DFT results

TiPd2Au in Pmmn, orthorhombic
functional: r²SCAN
ρ × λ (worst axis): 23.5 ×10⁻¹⁶ Ω m²

δ-WN in P-6m2
functional: r²SCAN
ρ × λ (worst axis): 5.34 ×10⁻¹⁶ Ω m²

BiRhSbO6 in P-31c
functional: r²SCAN
ρ × λ (worst axis): 50.2 ×10⁻¹⁶ Ω m²
transport spin polarization: -81 %

ZrCrSi in I4/mmm, tetragonal
functional: r²SCAN
ρ × λ (worst axis): 35.9 ×10⁻¹⁶ Ω m²

MgAuGa3 in P21/m
functional: r²SCAN
ρ × λ (worst axis): 22.3 ×10⁻¹⁶ Ω m²

Ca6AuIn5 in Cmmm, orthorhombic
functional: r²SCAN
ρ × λ (worst axis): 16.5 ×10⁻¹⁶ Ω m²

Ni2Pd8Al in C2/m
functional: r²SCAN
ρ × λ (worst axis): 14.3 ×10⁻¹⁶ Ω m²
transport spin polarization: 40 %

NpNiAsN in P4/nmm, tetragonal
functional: r²SCAN
ρ × λ (worst axis): 309 ×10⁻¹⁶ Ω m²

Ca2Ga5Sn in Cmcm, orthorhombic
functional: r²SCAN
ρ × λ (worst axis): 32.5 ×10⁻¹⁶ Ω m²

MoRh2Al8 in Immm
functional: r²SCAN
ρ × λ (worst axis): 118 ×10⁻¹⁶ Ω m²
transport spin polarization: 23 %

Ta4Nb3W2 in C2/m
functional: r²SCAN
ρ × λ (worst axis): 7.49 ×10⁻¹⁶ Ω m²

Y3Rh7Cu2 in R-3m
functional: r²SCAN
ρ × λ (worst axis): 45.3 ×10⁻¹⁶ Ω m²